Q: What does DFT (PBEsol) give for a neutral Al monovacancy (VAl) (site 2 of 3) in Ga$_{2}$Al$_{3}$BAs$_{6}$ (Pm) (24-atom cell, μ$_{i}$ = μ$_{i}$(pure element))?
A: The formation energy is 3.04 eV.

Task: estimate the DFT (PBEsol) result for a neutral O monovacancy (VO) (site 1 of 6) in ScZn$_{3}$GaO$_{6}$ (R3m) (33-atom cell, μ$_{i}$ = μ$_{i}$(pure element)).
Answer: formation energy 4.08 eV

Task: estimate the HSE06 hybrid DFT result for a neutral vanadium-on-Mo antisite defect (next to 6 Te) in ordered MoVS$_{2.5}$Te$_{1.5}$ (P3m1) (36-atom cell, μ$_{i}$ = μ$_{i}$(pure element)) (remark: doubtful: it includes the strain energy of another functional's geometry).
Answer: formation energy -0.07 eV

Q: What does r2SCAN meta-GGA give for a neutral Tl-on-Sc antisite defect (TlSc) in Sc$_{3}$TlB (Pm$\bar{3}$m) (35-atom cell, μ$_{i}$ = μ$_{i}$(pure element))?
A: The formation energy is 1.17 eV.

Task: estimate the HSE06 hybrid DFT result for a neutral Ag-on-Ni antisite defect (AgNi) (6-fold site) in AgNi$_{5}$Se$_{8}$ (I$\bar{4}$m2) (28-atom cell, μ$_{i}$ = μ$_{i}$(pure element)) (remark: doubtful: it includes the strain energy of another functional's geometry).
Answer: formation energy 1.85 eV

Q: What does HSE06 hybrid DFT give for a neutral Pd-on-Ta antisite defect (PdTa) in Ta$_{2}$Pd$_{9}$Te (P4/mmm) (24-atom cell, μ$_{i}$ = μ$_{i}$(pure element)) (remark: doubtful: it includes the strain energy of another functional's geometry)?
A: The formation energy is 1.20 eV.

Task: estimate the MS1 result for a neutral Sn vacancy (site 2 of 3) in In2Sn3S7 (P21/m) (48-atom cell, from the pure elements) (remark: doubtful: it includes the strain energy of another functional's geometry).
Answer: formation energy 1.11 eV

Task: estimate the HSE06 hybrid DFT result for a neutral Pt vacancy (site 2 of 3) in Ti5Pt5Ge3Si2 (Imm2) (30-atom cell, from the pure elements) (remark: doubtful: it includes the strain energy of another functional's geometry).
Answer: formation energy 4.05 eV

Q: What does PET-OMat-S (machine-learned potential) give for a neutral In vacancy (site 3 of 4) in EuAg4In8 (C2/m) (26-atom cell, from the pure elements)?
A: The formation energy is 0.06 eV.

Task: estimate the MS1 result for a neutral Pd-on-Pt antisite defect (PdPt) in Pt$_{2}$Pd$_{7}$ (P$\bar{6}$2m) (supercell size: 27 atoms, chemical potential limit: Pd-rich) (remark: doubtful: it includes the strain energy of another functional's geometry).
Answer: formation energy 0.34 eV

Task: estimate the PET-MAD-S 1.6 (machine-learned potential) result for a neutral Ti monovacancy (VTi) (site 2 of 3) in Ti$_{3}$Ta$_{4}$SiC$_{4}$ (P3m1) (48-atom cell, μ$_{i}$ = μ$_{i}$(pure element)).
Answer: formation energy 4.73 eV

Task: estimate the MS-PBEl result for a neutral C interstitial in Mo3Cr2N5 (P-6m2) (40-atom cell, from the pure elements) (remark: doubtful: it includes the strain energy of another functional's geometry).
Answer: formation energy 4.16 eV

Task: estimate the r²SCAN+rVV10 result for a neutral Mn vacancy in Na3Mn2SbO6 (C2/m) (48-atom cell, from the pure elements).
Answer: formation energy 2.48 eV

Q: What does DFT (PBEsol) give for a neutral Ga-on-In antisite defect (GaIn) in BaIn$_{4}$Ga$_{3}$ (P4/mmm) (32-atom cell, μ$_{i}$ = μ$_{i}$(pure element))?
A: The formation energy is -0.01 eV.

Q: What does PET-OMAD-S (machine-learned potential) give for a neutral Pd interstitial (Pd$_{i}$) in Pd$_{13}$Tl$_{9}$ (P$\bar{3}$m1) (supercell size: 44 atoms, chemical potential limit: Tl-rich)?
A: The formation energy is 1.16 eV.

Task: estimate the PET-OMat-S+D3(BJ) (machine-learned potential) result for a neutral I monovacancy (VI) in KSrBrI$_{2}$ (Cmcm) (30-atom cell, μ$_{i}$ = μ$_{i}$(pure element)).
Answer: formation energy 3.69 eV

Task: estimate the SevenNet-l3i5 (machine-learned potential) result for a neutral Ge-on-Si antisite defect (GeSi) in ordered Ge$_{0.2}$Si$_{0.8}$O$_{2}$ (F222) (30-atom cell, μ$_{i}$ = μ$_{i}$(pure element)).
Answer: formation energy 3.64 eV

Task: estimate the HSE06 hybrid DFT result for a neutral Tl monovacancy (VTl) (10-fold site) in Tl$_{3}$CoCl$_{5}$ (I4/mcm) (36-atom cell, μ$_{i}$ = μ$_{i}$(pure element)) (remark: doubtful: it includes the strain energy of another functional's geometry).
Answer: formation energy 3.08 eV

Task: estimate the PET-OMat-S (machine-learned potential) result for a neutral Ge-on-Ni antisite defect (GeNi) in CoNiZnGe (F$\bar{4}$3m) (32-atom cell, μ$_{i}$ = μ$_{i}$(pure element)).
Answer: formation energy 2.42 eV

Q: What does PET-OMat-S (machine-learned potential) give for a neutral Au-on-Sn antisite defect (AuSn) in AuCu$_{4}$Sn (F$\bar{4}$3m) (24-atom cell, μ$_{i}$ = μ$_{i}$(pure element))?
A: The formation energy is 0.33 eV.

Q: What does PET-OMat-S (machine-learned potential) give for a neutral O vacancy in GeO2 (I-42d) (24-atom cell, Ge-rich)?
A: The formation energy is 0.55 eV.

Task: estimate the r2SCAN meta-GGA result for a neutral Y monovacancy (VY) in YZr$_{2}$Zn (P4mm) (32-atom cell, μ$_{i}$ = μ$_{i}$(pure element)).
Answer: formation energy 1.45 eV

Task: estimate the HSE06 hybrid DFT result for a neutral Ta monovacancy (VTa) (next to 4 Al and 8 Ta) in Ta$_{2}$Al (I4$_{1}$/amd) (supercell size: 24 atoms, chemical potential limit: Al-rich) (remark: doubtful: it includes the strain energy of another functional's geometry).
Answer: formation energy 2.62 eV

Q: What does r2SCAN meta-GGA give for a neutral Hf monovacancy (VHf) in Heusler HfCo$_{2}$Al (32-atom cell, μ$_{i}$ = μ$_{i}$(pure element))?
A: The formation energy is 5.27 eV.

Q: What does PET-OMat-S (machine-learned potential) give for a neutral U vacancy in U2O2Te (I4/mmm) (25-atom cell, from the pure elements)?
A: The formation energy is 0.24 eV.

Task: estimate the DFT (PBEsol) result for a neutral Fe monovacancy (VFe) (site 3 of 6) in MnFe$_{14}$Ge (Cmmm) (32-atom cell, μ$_{i}$ = μ$_{i}$(pure element)).
Answer: formation energy 1.40 eV

Q: What does DFT-LDA give for neutral interstitial H (H$_{i}$) in Sc$_{3}$Si$_{5}$ (P1) (supercell size: 32 atoms, chemical potential limit: Si-rich) (remark: doubtful: it includes the strain energy of another functional's geometry)?
A: The formation energy is -0.09 eV.

Q: What does r²SCAN+SOC give for a neutral Mo monovacancy (VMo) in Mo$_{4}$Cr (I4/m) (supercell size: 25 atoms, chemical potential limit: Mo-rich) (remark: doubtful: it includes the strain energy of another functional's geometry)?
A: The formation energy is 3.04 eV.

Task: estimate the r²SCAN+rVV10 result for a neutral Se-on-Te antisite (site 1 of 4) in Pb4Sn4Se3Te5 (Cm) (32-atom cell, from the pure elements) (remark: doubtful: it includes the strain energy of another functional's geometry).
Answer: formation energy -0.22 eV

Q: What does r²SCAN+SOC give for a neutral vanadium monovacancy (v$_{V}$) in V$_{3}$Mo$_{3}$Sn$_{2}$ (R32) (32-atom cell, μ$_{i}$ = μ$_{i}$(pure element)) (remark: doubtful: it includes the strain energy of another functional's geometry)?
A: The formation energy is 2.62 eV.

Task: estimate the vdW-DF3-opt2 result for a neutral He interstitial in WPt6Zn (P4/mmm) (32-atom cell, from the pure elements) (remark: doubtful: it includes the strain energy of another functional's geometry).
Answer: formation energy 4.39 eV

Q: What does r2SCAN meta-GGA give for a neutral La-on-Mn antisite defect (LaMn) (site 1 of 3) in La$_{2}$CuMn$_{3}$Ge$_{4}$ (P$\bar{4}$m2) (30-atom cell, μ$_{i}$ = μ$_{i}$(pure element))?
A: The formation energy is 1.53 eV.